First-principles data

1. outward diffusion of H at the Mo/Si-terminated tetragonal MoSi2(110) surface, θ_H = 1.9 nm⁻², IS: lowest subsurface minimum at depth ≤ 2.15 Å, FS: lowest on-surface minimum, tunneling factor omitted: rev-vdW-DF2 + harmonic transition-state theory (remark: not checked against measurements) log₁₀ rate constant (s⁻¹) at 200 °C 11.1, log₁₀ rate constant (s⁻¹) at 300 °C 11.5, log₁₀ rate constant (s⁻¹) at 400 °C 11.7
2. inward transport of atomic nitrogen at the RuAl (100) facet terminated by aluminum, adsorbed nitrogen at 5.6 atoms per nm² (4 per cell), only the most loosely bound atom leaving the adlayer, from its most favorable surface site to its most favorable site at most 2.15 Å below the surface: BEEF-vdW + harmonic transition-state theory on rescaled rev-vdW-DF2 geometries and vibrations (remark: not checked against measurements; the saddle leads to a state with another adatom moved) log₁₀ rate constant (s⁻¹) at 200 °C -4.2, log₁₀ rate constant (s⁻¹) at 300 °C -1.2, log₁₀ rate constant (s⁻¹) at 400 °C 0.9